Computed values

[WC] HfSiO4 [Cmmm], neutral Si vacancy, 24-atom cell: cell spin magnetic moment = 3.971 Bohr magnetons, largest atomic spin magnetic moment = 0.454 Bohr magnetons
[DFT-PBE] trigonal ordered Mg0.125Zn0.875O [P3m1], P incorporated on the O sublattice (site 7 of 8), site fraction 1/24: cell spin magnetic moment = 0.998 Bohr magnetons, largest atomic spin magnetic moment = 0.257 Bohr magnetons
[DFT-PBEsol] tetragonal Cs2 Ni1 O2 [I4/mmm], neutral Cs vacancy defect, cell size N_atoms = 25 (remark: doubtful): cell spin magnetic moment = 9 Bohr magnetons
[PBE+D3(BJ)] BiTeCl [P63mc], Se substituting for Cl, 1 in 8 (remark: doubtful: the moment doesn't fit the electron count, so bands are partly filled on this k-mesh): cell spin magnetic moment = 0.886 Bohr magnetons, largest atomic spin magnetic moment = 0.199 Bohr magnetons
[PBE0] In5P3As2 [I-4m2], Si substituting for In (site 2 of 3), 20% Si (remark: doubtful): cell spin magnetic moment = 0.333 Bohr magnetons, largest atomic spin magnetic moment = 0.084 Bohr magnetons
[DFT (r2SCAN)] CdZnS2 [P3m1], N substituting for S (next to 3 Cd and 1 Zn), 25% N (remark: doubtful: the moment doesn't fit the electron count, so bands are partly filled on this k-mesh): cell spin magnetic moment = 0.821 Bohr magnetons, largest atomic spin magnetic moment = 0.293 Bohr magnetons
[PBEsol+D3] cubic ordered InAs0.25P0.75 [P-43m], neutral In-on-As antisite defect, cell size N_atoms = 32 (remark: doubtful: the moment doesn't fit the electron count, so bands are partly filled on this k-mesh): cell spin magnetic moment = 0.886 Bohr magnetons, largest atomic spin magnetic moment = 0.080 Bohr magnetons
[DFT (LDA)] tetragonal ordered Ge0.5Si2.5N4 [I-4], neutral Si vacancy defect (site 2 of 2), cell size N_atoms = 28: cell spin magnetic moment = 4 Bohr magnetons, largest atomic spin magnetic moment = 0.398 Bohr magnetons